Calculations on monoclinic Sn₂PbSiO₈ (space group C2/m, No. 12) with r²SCAN yield an elastic-constant Debye temperature TD of 548.0 K. With HSE06, we obtain for delafossite CuInO2 (space group R-3m) a calculated band gap Eg of 1.70 eV.